Simulation summary

| Formula | Space group | Theory | Remark | Mixing enthalpy with respect to P2/m ZrGe3O8 and P2/m ZrSi3O8 [meV/atom] |
|---|---|---|---|---|
| ZrSiGe2O8 | P2/m | LDA | doubtful: it includes the strain energy of another functional's geometry | 7.121 |